Relaxed structures from a DFT study of a Si vacancy near the interface of pseudomorphic Ge on Si(001)

They can include metastable forms and reference structures, such as a clean host or a free molecule. Learned potentials proposed many of the starting structures, and made any amorphous part.

A periodic cell (Ge120Si119, charge -4), relaxed in r2SCAN:
239
Lattice="12.174 0 0 0 12.174 0 0 0 33.8162" pbc="T T T"
Ge 7.874 0.6 0.676
Ge 11.538 1.817 0.689
Ge 3.012 3.034 0.691
Ge 6.656 4.245 0.687
Ge 10.319 5.466 0.692
Ge 1.802 6.69 0.692
Ge 5.444 7.892 0.676
Ge 9.089 9.122 0.678
Ge 0.576 10.343 0.688
Ge 4.228 11.557 0.688
Ge 4.842 9.725 2.149
Ge 3.63 1.211 2.16
Ge 7.279 2.424 2.156
Ge 10.934 3.644 2.161
Ge 2.413 4.863 2.161
Ge 6.061 6.077 2.156
Ge 9.714 7.301 2.153
Ge 1.195 8.52 2.157
Ge 8.491 10.95 2.15
Ge 12.15 12.169 2.161
Ge 1.806 0.604 3.622
Ge 5.458 1.82 3.622
Ge 9.109 3.035 3.619
Ge 0.588 4.257 3.622
Ge 4.24 5.475 3.623
Ge 7.893 6.688 3.615
Ge 11.545 7.909 3.616
Ge 3.022 9.128 3.62
Ge 6.671 10.338 3.614
Ge 10.321 11.56 3.615
Ge 9.726 1.212 5.083
Ge 1.206 2.433 5.085
Ge 4.859 3.65 5.086
Ge 8.511 4.865 5.08
Ge 12.163 6.087 5.084
Ge 3.639 7.304 5.085
Ge 7.292 8.517 5.08
Ge 10.944 9.737 5.08
Ge 2.424 10.955 5.086
Ge 6.075 12.167 5.08
Ge 7.903 0.604 6.548
Ge 11.556 1.823 6.548
Ge 6.689 4.259 6.549
Ge 10.34 5.477 6.548
Ge 5.47 7.912 6.55
Ge 9.122 9.127 6.546
Ge 0.599 10.347 6.548
Ge 3.036 3.042 6.551
Ge 1.818 6.695 6.551
Ge 4.255 11.563 6.55
Ge 0.001 0.002 8.015
Ge 3.655 1.219 8.016
Ge 7.304 2.435 8.015
Ge 10.959 3.654 8.014
Ge 2.438 4.872 8.017
Ge 6.089 6.088 8.015
Ge 9.738 7.305 8.014
Ge 1.218 8.524 8.015
Ge 4.872 9.74 8.017
Ge 8.524 10.956 8.013
Ge 1.831 0.611 9.479
Ge 5.482 1.83 9.481
Ge 9.134 3.046 9.477
Ge 0.614 4.262 9.479
Ge 4.267 5.481 9.48
Ge 7.917 6.698 9.479
Ge 11.568 7.915 9.477
Ge 3.047 9.133 9.48
Ge 6.702 10.352 9.479
Ge 10.351 11.567 9.478
Ge 6.103 0.008 10.946
Ge 9.751 1.223 10.944
Ge 1.233 2.439 10.945
Ge 4.884 3.659 10.948
Ge 8.536 4.875 10.944
Ge 0.014 6.091 10.943
Ge 3.666 7.31 10.947
Ge 7.317 8.527 10.945
Ge 10.97 9.744 10.943
Ge 2.45 10.963 10.946
Ge 7.931 0.619 12.414
Ge 11.582 1.831 12.408
Ge 3.062 3.049 12.414
Ge 6.714 4.27 12.414
Ge 10.366 5.482 12.409
Ge 1.843 6.7 12.41
Ge 5.495 7.921 12.414
Ge 9.147 9.136 12.408
Ge 0.625 10.353 12.409
Ge 4.28 11.574 12.411
Ge 0.026 0.008 13.873
Ge 3.684 1.226 13.879
Ge 7.335 2.449 13.88
Ge 10.984 3.659 13.874
Ge 2.461 4.878 13.878
Ge 6.113 6.098 13.879
Ge 9.766 7.311 13.871
Ge 1.244 8.529 13.872
Ge 4.897 9.752 13.875
Ge 8.548 10.966 13.872
Ge 1.856 0.618 15.333
Ge 5.515 1.836 15.344
Ge 9.164 3.062 15.345
Ge 0.637 4.267 15.337
Ge 4.291 5.485 15.341
Ge 7.945 6.709 15.338
Ge 11.593 7.923 15.333
Ge 3.072 9.142 15.333
Ge 6.727 10.363 15.338
Ge 10.376 11.576 15.334
Ge 6.132 0.012 16.818
Ge 9.778 1.23 16.806
Ge 1.256 2.443 16.806
Ge 4.917 3.664 16.816
Ge 8.563 4.894 16.818
Ge 0.03 6.097 16.802
Ge 3.686 7.32 16.802
Ge 7.35 8.541 16.807
Ge 10.994 9.753 16.803
Ge 2.468 10.969 16.805
Si 7.965 0.62 18.229
Si 11.604 1.838 18.215
Si 3.087 3.052 18.214
Si 6.75 4.269 18.231
Si 10.387 5.512 18.231
Si 1.857 6.712 18.204
Si 5.521 7.929 18.202
Si 9.177 9.155 18.223
Si 0.643 10.367 18.215
Si 4.298 11.579 18.212
Si 0.045 0.018 19.581
Si 3.694 1.225 19.576
Si 7.378 2.443 19.597
Si 10.991 3.668 19.564
Si 2.47 4.885 19.555
Si 6.132 6.109 19.564
Si 9.801 7.352 19.601
Si 1.252 8.536 19.567
Si 4.914 9.749 19.56
Si 8.593 10.977 19.597
Si 1.869 0.625 20.947
Si 5.534 1.831 20.931
Si 0.642 4.276 20.912
Si 4.3 5.493 20.915
Si 7.958 6.722 20.931
Si 3.083 9.142 20.913
Si 6.746 10.363 20.921
Si 9.218 3.027 20.983
Si 11.623 7.994 20.992
Si 10.418 11.595 20.986
Si 6.162 0.008 22.295
Si 1.225 2.464 22.29
Si 4.897 3.663 22.274
Si 8.555 4.881 22.279
Si 0.028 6.103 22.273
Si 3.684 7.315 22.277
Si 7.366 8.555 22.299
Si 2.48 10.949 22.289
Si 9.907 1.236 22.408
Si 11.103 9.845 22.416
Si 3.073 3.022 23.614
Si 6.718 4.263 23.628
Si 10.368 5.497 23.633
Si 1.85 6.694 23.633
Si 5.514 7.936 23.634
Si 4.305 11.596 23.617
Si 7.996 0.619 23.654
Si 9.202 9.191 23.661
Si 11.782 1.742 23.849
Si 0.758 10.554 23.85
Si 3.371 1.112 24.963
Si 7.24 2.409 24.989
Si 10.95 3.648 24.96
Si 2.418 4.841 24.971
Si 6.088 6.087 24.98
Si 9.761 7.326 24.987
Si 1.258 8.538 24.966
Si 4.903 9.766 24.985
Si 8.693 11.024 25.055
Si 0.916 0.305 25.655
Si 5.313 1.762 26.256
Si 9.103 3.02 26.326
Si 0.575 4.248 26.345
Si 4.245 5.46 26.323
Si 7.918 6.699 26.331
Si 11.589 7.945 26.339
Si 6.766 10.377 26.322
Si 10.636 11.674 26.348
Si 3.057 9.138 26.351
Si 1.075 2.232 27.46
Si 2.224 11.043 27.461
Si 4.804 3.595 27.649
Si 9.702 1.19 27.694
Si 8.492 4.85 27.677
Si 12.156 6.091 27.677
Si 3.638 7.289 27.678
Si 7.288 8.523 27.683
Si 10.933 9.764 27.696
Si 6.01 12.167 27.657
Si 2.903 2.942 28.895
Si 4.099 11.55 28.902
Si 7.844 0.605 29.015
Si 11.526 1.837 29.021
Si 6.64 4.232 29.011
Si 10.322 5.471 29.033
Si 1.804 6.684 29.037
Si 5.452 7.905 29.032
Si 9.11 9.124 29.037
Si 0.607 10.322 29.021
Si 3.588 1.191 30.324
Si 2.383 4.793 30.318
Si 4.788 9.759 30.328
Si 7.26 2.424 30.389
Si 10.923 3.644 30.397
Si 6.048 6.064 30.379
Si 9.706 7.293 30.396
Si 1.19 8.509 30.398
Si 8.472 10.955 30.38
Si 12.137 12.161 30.363
Si 1.787 0.594 31.729
Si 5.413 1.81 31.713
Si 0.58 4.25 31.743
Si 4.205 5.435 31.709
Si 7.874 6.677 31.747
Si 3.016 9.118 31.746
Si 6.628 10.343 31.713
Si 10.312 11.561 31.734
Si 9.091 3.038 31.75
Si 11.536 7.901 31.756
Si 9.708 1.208 33.098
Si 1.189 2.419 33.095
Si 4.829 3.631 33.087
Si 8.485 4.858 33.109
Si 12.149 6.074 33.106
Si 3.619 7.274 33.079
Si 7.256 8.518 33.079
Si 10.919 9.735 33.097
Si 2.401 10.948 33.096
Si 6.041 12.167 33.082

A periodic cell (Ge120Si119, charge -4), relaxed in r2SCAN:
239
Lattice="12.174 0 0 0 12.174 0 0 0 33.8162" pbc="T T T"
Ge 7.922 0.584 0.691
Ge 11.575 1.8 0.692
Ge 3.059 3.013 0.681
Ge 6.71 4.233 0.687
Ge 10.361 5.448 0.688
Ge 1.835 6.662 0.681
Ge 5.482 7.881 0.681
Ge 9.141 9.105 0.694
Ge 0.617 10.321 0.691
Ge 4.267 11.539 0.687
Ge 3.658 1.192 2.16
Ge 7.311 2.411 2.163
Ge 10.966 3.627 2.163
Ge 2.446 4.841 2.155
Ge 6.096 6.062 2.156
Ge 9.748 7.277 2.159
Ge 1.225 8.491 2.155
Ge 4.873 9.71 2.155
Ge 8.527 10.933 2.162
Ge 0.005 12.148 2.162
Ge 1.829 0.595 3.622
Ge 5.481 1.811 3.622
Ge 9.135 3.031 3.623
Ge 0.617 4.246 3.621
Ge 4.267 5.465 3.619
Ge 7.918 6.682 3.62
Ge 11.571 7.897 3.62
Ge 3.046 9.115 3.619
Ge 6.696 10.332 3.619
Ge 10.351 11.552 3.624
Ge 9.741 1.206 5.088
Ge 1.22 2.422 5.087
Ge 4.872 3.64 5.085
Ge 8.524 4.858 5.086
Ge 0.004 6.074 5.085
Ge 3.656 7.291 5.084
Ge 7.307 8.509 5.084
Ge 10.96 9.725 5.085
Ge 2.436 10.943 5.084
Ge 6.088 12.16 5.085
Ge 7.912 0.606 6.551
Ge 11.565 1.825 6.553
Ge 3.044 3.041 6.552
Ge 6.696 4.259 6.551
Ge 10.349 5.476 6.551
Ge 1.827 6.693 6.551
Ge 5.479 7.911 6.551
Ge 9.13 9.129 6.55
Ge 0.609 10.346 6.551
Ge 4.26 11.562 6.551
Ge 12.172 0 8.018
Ge 3.65 1.217 8.019
Ge 7.301 2.435 8.018
Ge 10.953 3.652 8.018
Ge 2.431 4.869 8.018
Ge 6.085 6.086 8.018
Ge 9.736 7.304 8.017
Ge 1.216 8.521 8.016
Ge 4.869 9.74 8.018
Ge 8.521 10.957 8.018
Ge 1.82 0.621 9.482
Ge 5.473 1.837 9.482
Ge 9.124 3.055 9.483
Ge 0.601 4.273 9.482
Ge 4.255 5.489 9.481
Ge 7.908 6.706 9.481
Ge 11.56 7.925 9.48
Ge 3.039 9.141 9.479
Ge 6.692 10.361 9.483
Ge 10.343 11.578 9.482
Ge 9.733 1.232 10.949
Ge 1.208 2.45 10.949
Ge 4.861 3.665 10.949
Ge 8.512 4.883 10.95
Ge 12.162 6.101 10.948
Ge 3.644 7.316 10.946
Ge 7.298 8.536 10.946
Ge 10.95 9.752 10.947
Ge 2.428 10.968 10.945
Ge 6.083 0.016 10.95
Ge 7.907 0.635 12.419
Ge 11.555 1.853 12.418
Ge 3.031 3.069 12.414
Ge 6.684 4.283 12.416
Ge 10.334 5.504 12.417
Ge 1.814 6.718 12.409
Ge 5.469 7.935 12.409
Ge 9.122 9.153 12.412
Ge 0.601 10.371 12.411
Ge 4.252 11.586 12.41
Ge 12.164 0.024 13.875
Ge 3.639 1.24 13.871
Ge 7.299 2.465 13.886
Ge 10.946 3.683 13.884
Ge 2.42 4.898 13.878
Ge 6.072 6.112 13.878
Ge 9.722 7.331 13.884
Ge 1.206 8.544 13.874
Ge 4.86 9.761 13.875
Ge 8.514 10.979 13.878
Ge 1.813 0.641 15.337
Ge 5.462 1.855 15.332
Ge 0.596 4.303 15.348
Ge 4.241 5.522 15.341
Ge 7.888 6.733 15.347
Ge 11.552 7.949 15.338
Ge 3.029 9.165 15.335
Ge 6.685 10.374 15.336
Ge 10.338 11.6 15.339
Ge 9.121 3.092 15.355
Ge 6.069 0.027 16.797
Ge 9.73 1.256 16.808
Ge 1.203 2.47 16.805
Ge 4.854 3.689 16.792
Ge 8.518 4.928 16.83
Ge 12.164 6.136 16.822
Ge 3.626 7.348 16.818
Ge 7.269 8.555 16.825
Ge 10.944 9.774 16.809
Ge 2.414 10.988 16.807
Si 7.894 0.642 18.199
Si 11.555 1.866 18.22
Si 3.033 3.087 18.205
Si 6.672 4.304 18.204
Si 10.346 5.559 18.249
Si 1.803 6.766 18.243
Si 5.431 7.972 18.245
Si 9.113 9.162 18.209
Si 0.59 10.392 18.224
Si 4.244 11.598 18.208
Si 3.638 1.253 19.55
Si 7.29 2.473 19.548
Si 8.502 10.986 19.546
Si 12.159 0.041 19.584
Si 10.951 3.706 19.567
Si 2.421 4.917 19.559
Si 6.062 6.127 19.567
Si 9.76 7.399 19.631
Si 1.19 8.591 19.623
Si 4.791 9.794 19.623
Si 1.834 0.651 20.929
Si 5.469 1.855 20.91
Si 9.119 3.071 20.906
Si 0.601 4.333 20.931
Si 4.231 5.537 20.937
Si 7.902 6.725 20.916
Si 6.679 10.372 20.908
Si 10.317 11.578 20.922
Si 2.941 9.276 21.05
Si 11.558 8.087 21.058
Si 9.757 1.249 22.249
Si 6.091 0.022 22.266
Si 1.184 2.476 22.257
Si 4.848 3.683 22.27
Si 8.52 4.889 22.265
Si 12.165 6.167 22.294
Si 3.593 7.374 22.296
Si 7.283 8.538 22.269
Si 11.027 9.97 22.496
Si 2.231 11.099 22.492
Si 7.942 0.588 23.607
Si 11.665 1.541 23.599
Si 3.017 3.077 23.621
Si 6.696 4.258 23.616
Si 10.374 5.409 23.626
Si 5.456 7.934 23.625
Si 9.128 9.119 23.602
Si 4.249 11.603 23.597
Si 1.761 6.864 23.687
Si 0.301 11.266 24.3
Si 11.018 3.484 24.896
Si 3.652 1.228 24.981
Si 7.324 2.413 24.959
Si 2.405 4.939 24.957
Si 6.083 6.088 24.967
Si 9.762 7.271 24.963
Si 1.114 8.809 24.983
Si 4.837 9.76 24.975
Si 8.528 10.918 24.984
Si 1.754 0.38 26.091
Si 10.545 11.419 26.094
Si 5.497 1.808 26.315
Si 9.187 2.974 26.288
Si 0.616 4.18 26.291
Si 4.26 5.458 26.32
Si 7.932 6.663 26.314
Si 11.597 7.87 26.327
Si 3.023 9.099 26.334
Si 6.688 10.325 26.318
Si 9.841 1.072 27.533
Si 1.225 2.262 27.528
Si 8.55 4.81 27.647
Si 4.878 3.622 27.667
Si 0.006 6.013 27.652
Si 3.662 7.277 27.677
Si 7.312 8.491 27.673
Si 10.948 9.695 27.655
Si 2.465 10.943 27.662
Si 6.103 12.149 27.675
Si 7.991 0.551 28.958
Si 11.592 1.756 28.959
Si 3.022 2.95 28.953
Si 6.718 4.219 29.015
Si 10.36 5.429 29.023
Si 1.829 6.641 29.015
Si 5.491 7.874 29.033
Si 9.143 9.094 29.031
Si 0.622 10.306 28.999
Si 4.279 11.534 29.035
Si 7.348 2.375 30.346
Si 10.976 3.582 30.348
Si 2.435 4.791 30.343
Si 3.666 1.184 30.38
Si 6.107 6.042 30.384
Si 9.747 7.26 30.384
Si 1.224 8.481 30.37
Si 4.885 9.705 30.391
Si 8.535 10.922 30.38
Si 0.015 12.129 30.365
Si 1.836 0.572 31.738
Si 5.509 1.79 31.723
Si 9.153 2.999 31.73
Si 0.616 4.211 31.726
Si 4.264 5.421 31.719
Si 11.576 7.876 31.742
Si 3.05 9.09 31.739
Si 6.711 10.318 31.75
Si 10.365 11.532 31.74
Si 7.927 6.657 31.753
Si 9.751 1.181 33.099
Si 1.228 2.397 33.096
Si 4.892 3.612 33.088
Si 8.54 4.825 33.094
Si 0.011 6.042 33.087
Si 3.66 7.255 33.081
Si 7.318 8.489 33.102
Si 10.967 9.705 33.098
Si 2.443 10.92 33.096
Si 6.097 12.144 33.099

A periodic cell (Ge120Si119, charge -4), relaxed in r2SCAN:
239
Lattice="12.174 0 0 0 12.174 0 0 0 33.8162" pbc="T T T"
Ge 7.907 0.637 0.688
Ge 11.557 1.856 0.691
Ge 3.032 3.072 0.693
Ge 6.691 4.296 0.68
Ge 10.339 5.515 0.682
Ge 1.813 6.729 0.687
Ge 5.464 7.944 0.687
Ge 9.114 9.164 0.68
Ge 0.599 10.376 0.692
Ge 4.252 11.593 0.691
Ge 12.166 0.027 2.161
Ge 3.643 1.243 2.162
Ge 7.298 2.465 2.153
Ge 10.946 3.684 2.155
Ge 2.423 4.899 2.158
Ge 6.074 6.113 2.156
Ge 9.724 7.335 2.154
Ge 1.206 8.548 2.163
Ge 4.86 9.765 2.162
Ge 8.513 10.983 2.16
Ge 1.821 0.626 3.623
Ge 5.475 1.846 3.618
Ge 9.125 3.063 3.618
Ge 0.6 4.281 3.62
Ge 4.253 5.496 3.619
Ge 7.904 6.714 3.618
Ge 11.553 7.932 3.619
Ge 3.037 9.147 3.622
Ge 6.69 10.366 3.622
Ge 10.343 11.583 3.622
Ge 6.083 0.016 5.085
Ge 9.735 1.233 5.084
Ge 1.212 2.45 5.084
Ge 4.865 3.666 5.084
Ge 8.515 4.885 5.083
Ge 12.165 6.103 5.084
Ge 3.647 7.318 5.086
Ge 7.3 8.536 5.085
Ge 10.951 9.754 5.086
Ge 2.43 10.97 5.086
Ge 3.042 3.048 6.55
Ge 1.823 6.7 6.55
Ge 7.913 0.614 6.551
Ge 11.564 1.831 6.551
Ge 6.694 4.265 6.551
Ge 10.345 5.483 6.55
Ge 5.477 7.918 6.551
Ge 9.13 9.135 6.552
Ge 0.608 10.352 6.552
Ge 4.261 11.57 6.551
Ge 0 0.001 8.018
Ge 3.651 1.218 8.017
Ge 7.303 2.436 8.017
Ge 10.955 3.654 8.015
Ge 2.434 4.871 8.015
Ge 6.087 6.088 8.017
Ge 9.741 7.306 8.019
Ge 1.219 8.523 8.017
Ge 4.87 9.74 8.018
Ge 8.521 10.958 8.017
Ge 1.829 0.599 9.482
Ge 5.48 1.816 9.481
Ge 9.133 3.036 9.479
Ge 0.612 4.253 9.479
Ge 4.263 5.471 9.48
Ge 7.916 6.689 9.48
Ge 11.572 7.904 9.482
Ge 3.048 9.122 9.482
Ge 6.699 10.34 9.482
Ge 10.351 11.556 9.481
Ge 9.742 1.207 10.945
Ge 1.22 2.424 10.945
Ge 4.872 3.64 10.945
Ge 8.526 4.859 10.945
Ge 0.01 6.074 10.948
Ge 3.658 7.293 10.949
Ge 7.31 8.511 10.949
Ge 10.962 9.726 10.947
Ge 6.087 12.16 10.949
Ge 2.438 10.943 10.95
Ge 7.919 0.59 12.409
Ge 11.572 1.805 12.41
Ge 3.049 3.023 12.411
Ge 6.703 4.241 12.409
Ge 10.357 5.458 12.409
Ge 1.84 6.671 12.418
Ge 5.488 7.894 12.415
Ge 9.141 9.107 12.414
Ge 0.616 10.323 12.417
Ge 4.266 11.541 12.419
Ge 3.657 1.195 13.876
Ge 7.312 2.413 13.874
Ge 10.966 3.629 13.873
Ge 2.452 4.842 13.886
Ge 6.1 6.062 13.876
Ge 9.753 7.277 13.878
Ge 1.225 8.491 13.883
Ge 4.873 9.709 13.886
Ge 8.532 10.934 13.871
Ge 0.008 12.15 13.875
Ge 1.835 0.576 15.339
Ge 5.486 1.802 15.335
Ge 9.143 3.011 15.334
Ge 0.619 4.228 15.337
Ge 4.287 5.442 15.348
Ge 7.931 6.655 15.339
Ge 11.578 7.872 15.349
Ge 6.71 10.32 15.332
Ge 10.358 11.535 15.336
Ge 3.05 9.084 15.353
Ge 9.756 1.187 16.806
Ge 1.225 2.401 16.808
Ge 4.902 3.618 16.827
Ge 8.544 4.827 16.815
Ge 0.008 6.039 16.823
Ge 3.652 7.247 16.829
Ge 7.316 8.485 16.793
Ge 10.966 9.705 16.804
Ge 2.441 10.919 16.808
Ge 6.1 12.148 16.795
Si 7.925 0.578 18.206
Si 11.58 1.784 18.223
Si 3.056 3.014 18.209
Si 6.743 4.204 18.245
Si 10.367 5.411 18.241
Si 1.827 6.619 18.25
Si 5.497 7.872 18.205
Si 9.138 9.089 18.204
Si 0.614 10.311 18.219
Si 4.276 11.535 18.199
Si 3.666 1.188 19.546
Si 4.88 9.702 19.55
Si 8.531 10.921 19.547
Si 7.381 2.378 19.624
Si 10.98 3.583 19.621
Si 2.41 4.778 19.631
Si 6.108 6.047 19.566
Si 9.751 7.258 19.559
Si 1.219 8.47 19.566
Si 0.011 12.134 19.583
Si 1.854 0.599 20.924
Si 5.491 1.804 20.907
Si 4.27 5.45 20.917
Si 7.94 6.639 20.936
Si 11.572 7.843 20.931
Si 3.052 9.106 20.908
Si 6.703 10.32 20.91
Si 10.336 11.525 20.927
Si 9.232 2.9 21.051
Si 0.613 4.09 21.056
Si 4.887 3.636 22.269
Si 8.577 4.801 22.294
Si 0.007 6.009 22.293
Si 3.651 7.286 22.264
Si 7.324 8.492 22.27
Si 10.986 9.7 22.255
Si 2.413 10.927 22.252
Si 6.078 12.153 22.265
Si 9.938 1.073 22.491
Si 1.141 2.207 22.498
Si 7.921 0.572 23.595
Si 3.043 3.057 23.603
Si 6.715 4.242 23.624
Si 1.798 6.767 23.627
Si 5.475 7.918 23.616
Si 9.155 9.099 23.62
Si 0.505 10.636 23.601
Si 4.229 11.589 23.608
Si 10.41 5.311 23.685
Si 11.873 0.909 24.3
Si 1.154 8.691 24.898
Si 3.643 1.258 24.986
Si 7.336 2.415 24.973
Si 11.061 3.365 24.982
Si 2.41 4.904 24.964
Si 6.088 6.086 24.966
Si 9.768 7.236 24.956
Si 4.85 9.762 24.959
Si 8.521 10.947 24.979
Si 1.63 0.756 26.097
Si 10.423 11.794 26.089
Si 5.486 1.85 26.317
Si 9.152 3.076 26.331
Si 0.578 4.304 26.329
Si 4.242 5.512 26.314
Si 7.914 6.718 26.319
Si 11.558 7.994 26.291
Si 2.988 9.202 26.289
Si 6.678 10.368 26.315
Si 10.95 9.911 27.527
Si 2.334 11.101 27.535
Si 3.625 7.364 27.647
Si 6.073 0.026 27.675
Si 9.711 1.231 27.66
Si 1.228 2.479 27.656
Si 4.862 3.683 27.673
Si 8.512 4.897 27.674
Si 12.168 6.16 27.653
Si 7.296 8.553 27.666
Si 7.898 0.64 29.034
Si 11.553 1.869 28.998
Si 3.033 3.081 29.032
Si 6.684 4.301 29.032
Si 10.345 5.533 29.015
Si 1.814 6.746 29.023
Si 5.457 7.956 29.014
Si 9.153 9.226 28.953
Si 0.583 10.419 28.96
Si 4.185 11.625 28.959
Si 9.737 7.383 30.342
Si 1.197 8.592 30.349
Si 4.824 9.8 30.344
Si 12.158 0.045 30.365
Si 3.639 1.252 30.382
Si 7.289 2.47 30.389
Si 10.949 3.693 30.37
Si 2.425 4.915 30.384
Si 6.066 6.132 30.383
Si 8.507 10.99 30.381
Si 1.809 0.644 31.74
Si 5.464 1.857 31.749
Si 9.124 3.086 31.739
Si 0.597 4.3 31.742
Si 7.91 6.756 31.718
Si 11.557 7.965 31.725
Si 3.021 9.177 31.73
Si 6.664 10.387 31.722
Si 10.339 11.603 31.738
Si 4.247 5.52 31.752
Si 6.077 0.03 33.099
Si 9.731 1.254 33.096
Si 1.206 2.469 33.098
Si 4.855 3.685 33.101
Si 8.514 4.919 33.081
Si 12.162 6.131 33.086
Si 3.633 7.349 33.094
Si 7.28 8.563 33.087
Si 10.946 9.777 33.096
Si 2.422 10.993 33.099
